With hybrid DFT (HSE06), we obtain for Na replacing Al (Na_Al) in AlN (net spin 1 μB at charge -1 and 0 μB at charge -2) (remark: such values missed their lab check) a Franck–Condon energy EFC in final charge state -1, from the ground-state geometry of initial charge state -2 of 0.64 eV, a Huang–Rhys factor on the q = -1 potential energy surface, starting from the q = -2 structure of 9.5, an accepting-mode phonon energy ħΩ for charge state -1, along the -1/-2 configuration coordinate of 57 meV, a Franck–Condon energy EFC in final charge state -2, from the ground-state geometry of initial charge state -1 of 0.81 eV, a Huang–Rhys factor on the q = -2 potential energy surface, starting from the q = -1 structure of 11 and an accepting-mode phonon energy ħΩ for charge state -2, along the -1/-2 configuration coordinate of 63 meV.

With DD-r2SCAN, we obtain for a La–Cu defect pair (La_Hf–Cu_i) in m-HfO2 (net spin 0 μB at charge 0 and 1 μB at charge -1, in a metastable form at charge 0) (remark: one charge is never the lowest (negative U); from an extrapolated curve; such values missed their lab check) a Franck–Condon energy EFC in final charge state -1, from the ground-state geometry of initial charge state 0 of 1.10 eV and a Huang–Rhys factor on the q = -1 potential energy surface, starting from the q = 0 structure of 30.

Calculations on an As–F defect pair (As_Si–F_i) in Si (net spin 0 μB at charge +2 and 1 μB at charge +1) with DFT (r2SCAN) (remark: one charge is never the lowest (negative U); the pair isn't bound at some charges; from an extrapolated curve; such values missed their lab check) yield a Franck–Condon energy EFC in final charge state +1, from the ground-state geometry of initial charge state +2 of 0.08 eV and a Huang–Rhys factor on the q = +1 potential energy surface, starting from the q = +2 structure of 4.8.

Calculations on N on C's site next to interstitial H in C (Fd-3m) (net spin 1 μB at charge +1 and 0 μB at charge 0) with hybrid DFT (HSE06) (remark: such values missed their lab check) yield a Franck–Condon energy EFC in final charge state +1, from the ground-state geometry of initial charge state 0 of 0.49 eV, a Huang–Rhys factor on the q = +1 potential energy surface, starting from the q = 0 structure of 3.8, an accepting-mode phonon energy ħΩ for charge state +1, along the +1/0 configuration coordinate of 129 meV, a Franck–Condon energy EFC in final charge state 0, from the ground-state geometry of initial charge state +1 of 0.69 eV, a Huang–Rhys factor on the q = 0 potential energy surface, starting from the q = +1 structure of 5.0 and an accepting-mode phonon energy ħΩ for charge state 0, along the +1/0 configuration coordinate of 139 meV.

With HISS, we obtain for an O–vacancy defect pair (O_C–V_C) in 4H-SiC (on the hexagonal site of C and the quasi-cubic site of C, net spin 1 μB at charge +3 and 0 μB at charge +2) (remark: one charge is never the lowest (negative U); the pair isn't bound at some charges; such values missed their lab check) a Franck–Condon energy EFC in final charge state +3, from the ground-state geometry of initial charge state +2 of 0.60 eV, a Huang–Rhys factor on the q = +3 potential energy surface, starting from the q = +2 structure of 12, an accepting-mode phonon energy ħΩ for charge state +3, along the +3/+2 configuration coordinate of 45 meV, a Franck–Condon energy EFC in final charge state +2, from the ground-state geometry of initial charge state +3 of 0.64 eV, a Huang–Rhys factor on the q = +2 potential energy surface, starting from the q = +3 structure of 12 and an accepting-mode phonon energy ħΩ for charge state +2, along the +3/+2 configuration coordinate of 51 meV.

Calculations on Zr replacing Mg (Zr_Mg) in MgO (net spin 1 μB at charge +1 and 2 μB at charge 0) with DFT (r2SCAN) (remark: such values missed their lab check) yield a Franck–Condon energy EFC in final charge state +1, from the ground-state geometry of initial charge state 0 of 1.20 eV, a Huang–Rhys factor on the q = +1 potential energy surface, starting from the q = 0 structure of 15, an accepting-mode phonon energy ħΩ for charge state +1, along the +1/0 configuration coordinate of 76 meV, an accepting-mode phonon energy ħΩ for charge state 0, along the +1/0 configuration coordinate of 75 meV and an emission FWHM at 0 K for hole capture in charge state 0 of 0.69 eV.

With DFT (r2SCAN), we obtain for a P–Sn defect pair (P_Si–Sn_Si) in quartz (SiO2) (P3221) (net spin 1 μB at charge 0 and 0 μB at charge -1, in a metastable form at charge -1) (remark: such values missed their lab check) a Franck–Condon energy EFC in final charge state 0, from the ground-state geometry of initial charge state -1 of 1.45 eV, a Huang–Rhys factor on the q = 0 potential energy surface, starting from the q = -1 structure of 57, an accepting-mode phonon energy ħΩ for charge state 0, along the 0/-1 configuration coordinate of 21 meV, a Franck–Condon energy EFC in final charge state -1, from the ground-state geometry of initial charge state 0 of 1.48 eV, a Huang–Rhys factor on the q = -1 potential energy surface, starting from the q = 0 structure of 54 and an accepting-mode phonon energy ħΩ for charge state -1, along the 0/-1 configuration coordinate of 22 meV.

Calculations on Ni on Al's site in α-Al2O3 (R-3c) (net spin 1 μB at charge 0 and 2 μB at charge -1) with DFT (r2SCAN) (remark: such values missed their lab check) yield a Franck–Condon energy EFC in final charge state 0, from the ground-state geometry of initial charge state -1 of 1.09 eV, a Huang–Rhys factor on the q = 0 potential energy surface, starting from the q = -1 structure of 14, an accepting-mode phonon energy ħΩ for charge state 0, along the 0/-1 configuration coordinate of 64 meV, a Franck–Condon energy EFC in final charge state -1, from the ground-state geometry of initial charge state 0 of 1.21 eV, a Huang–Rhys factor on the q = -1 potential energy surface, starting from the q = 0 structure of 16 and an accepting-mode phonon energy ħΩ for charge state -1, along the 0/-1 configuration coordinate of 65 meV.

With DD-r2SCAN, we obtain for a vacancy on the O sublattice (V_O) in cubic CeO2 (net spin 0 μB at charge +2 and 1 μB at charge +1) (remark: such values missed their lab check) a Franck–Condon energy EFC in final charge state +2, from the ground-state geometry of initial charge state +1 of 0.69 eV, a Huang–Rhys factor on the q = +2 potential energy surface, starting from the q = +1 structure of 11, an accepting-mode phonon energy ħΩ for charge state +2, along the +2/+1 configuration coordinate of 58 meV, an accepting-mode phonon energy ħΩ for charge state +1, along the +2/+1 configuration coordinate of 46 meV and an emission FWHM at 0 K for hole capture in charge state +1 of 0.50 eV.

Calculations on a N–Sn defect pair (N_Ge–Sn_Ge) in Ge (net spin 1 μB at charge 0 and 0 μB at charge -1) with DD-r2SCAN (remark: such values missed their lab check) yield a Franck–Condon energy EFC in final charge state -1, from the ground-state geometry of initial charge state 0 of 0.12 eV.

With HISS, we obtain for Ni replacing La (Ni_La) in A-type La2O3 (net spin 2 μB at charge -1 and 1 μB at charge -2, in a metastable form at charge -1) (remark: it has rearranged away from the named sites; such values missed their lab check) a Franck–Condon energy EFC in final charge state -1, from the ground-state geometry of initial charge state -2 of 1.26 eV, a Huang–Rhys factor on the q = -1 potential energy surface, starting from the q = -2 structure of 43, an accepting-mode phonon energy ħΩ for charge state -1, along the -1/-2 configuration coordinate of 25 meV, a Franck–Condon energy EFC in final charge state -2, from the ground-state geometry of initial charge state -1 of 1.27 eV, a Huang–Rhys factor on the q = -2 potential energy surface, starting from the q = -1 structure of 40 and an accepting-mode phonon energy ħΩ for charge state -2, along the -1/-2 configuration coordinate of 28 meV.

With DFT (r2SCAN), we obtain for Co replacing Si (Co_Si) in sinoite (Si2N2O) (net spin 4 μB at charge -1 and 3 μB at charge -2) (remark: such values missed their lab check) a Franck–Condon energy EFC in final charge state -1, from the ground-state geometry of initial charge state -2 of 0.69 eV, a Huang–Rhys factor on the q = -1 potential energy surface, starting from the q = -2 structure of 10, an accepting-mode phonon energy ħΩ for charge state -1, along the -1/-2 configuration coordinate of 53 meV, a Franck–Condon energy EFC in final charge state -2, from the ground-state geometry of initial charge state -1 of 0.68 eV, a Huang–Rhys factor on the q = -2 potential energy surface, starting from the q = -1 structure of 10 and an accepting-mode phonon energy ħΩ for charge state -2, along the -1/-2 configuration coordinate of 51 meV.

With HISS, we obtain for a Ca–vacancy defect pair (Ca_Ga–V_Ga) in beta-Ga2O3 (C2/m) (on the Ga site with 4 O neighbours at a mean 1.84 Å and the Ga site with 4 O neighbours at a mean 1.84 Å, net spin 4 μB at charge +2 and 3 μB at charge +1, in a metastable form at charge +1) (remark: it has rearranged away from the named sites; one charge is never the lowest (negative U); the same atoms are lower as another defect; the spin is unsure; such values missed their lab check) a Franck–Condon energy EFC in final charge state +2, from the ground-state geometry of initial charge state +1 of 1.44 eV, a Huang–Rhys factor on the q = +2 potential energy surface, starting from the q = +1 structure of 36, an accepting-mode phonon energy ħΩ for charge state +2, along the +2/+1 configuration coordinate of 35 meV, a Franck–Condon energy EFC in final charge state +1, from the ground-state geometry of initial charge state +2 of 1.50 eV, a Huang–Rhys factor on the q = +1 potential energy surface, starting from the q = +2 structure of 34 and an accepting-mode phonon energy ħΩ for charge state +1, along the +2/+1 configuration coordinate of 39 meV.

Calculations on a vacancy on the Al sublattice (V_Al) in rhombohedral perovskite LaAlO3 (net spin 1 μB at charge 0 and 0 μB at charge -1) with HISS (remark: the same atoms are lower as another defect; one charge is never the lowest (negative U); such values missed their lab check) yield a Franck–Condon energy EFC in final charge state 0, from the ground-state geometry of initial charge state -1 of 1.59 eV, a Huang–Rhys factor on the q = 0 potential energy surface, starting from the q = -1 structure of 60, an accepting-mode phonon energy ħΩ for charge state 0, along the 0/-1 configuration coordinate of 23 meV, a Franck–Condon energy EFC in final charge state -1, from the ground-state geometry of initial charge state 0 of 1.75 eV, a Huang–Rhys factor on the q = -1 potential energy surface, starting from the q = 0 structure of 52 and an accepting-mode phonon energy ħΩ for charge state -1, along the 0/-1 configuration coordinate of 30 meV.

With hybrid DFT (HSE06), we obtain for Rh replacing Hf (Rh_Hf) in ordered Hf0.5Zr0.5O2 (Pc) (net spin 0 μB at charge -3 and 1 μB at charge -4, in a metastable form at charge -3) (remark: it has rearranged away from the named sites; one charge is never the lowest (negative U); such values missed their lab check) a Franck–Condon energy EFC in final charge state -3, from the ground-state geometry of initial charge state -4 of 1.52 eV, a Huang–Rhys factor on the q = -3 potential energy surface, starting from the q = -4 structure of 43, an accepting-mode phonon energy ħΩ for charge state -3, along the -3/-4 configuration coordinate of 31 meV, a Franck–Condon energy EFC in final charge state -4, from the ground-state geometry of initial charge state -3 of 1.43 eV, a Huang–Rhys factor on the q = -4 potential energy surface, starting from the q = -3 structure of 54 and an accepting-mode phonon energy ħΩ for charge state -4, along the -3/-4 configuration coordinate of 23 meV.

Calculations on Cl on O's site in Cu2O (Pn-3m) (net spin 0 μB at charge +1 and 1 μB at charge 0) with hybrid DFT (HSE06) (remark: it has rearranged away from the named sites; one charge is never the lowest (negative U); from an extrapolated curve; such values missed their lab check) yield a Franck–Condon energy EFC in final charge state 0, from the ground-state geometry of initial charge state +1 of 0.95 eV.